Computed values

We ran PBE on monoclinic CoFe6 (C2/m, no. 12) and found that its spin polarization near the Fermi level is 22.55 % and its max. atomic spin moment ms is 2.474 μ_B. When cubic monostrontium ruthenate (Pm-3m, no. 221) (same cell size and shape as SrNbO3) is calculated with PBE (remark: doubtful), the spin polarization near the Fermi level is -33.66 % and the max. atomic spin moment ms is 1.301 μ_B. Experiment gives unstrained SrRuO3 (perovskite, Pnma) an ordered moment of 1.4 μB (for Ru, neutron diffraction).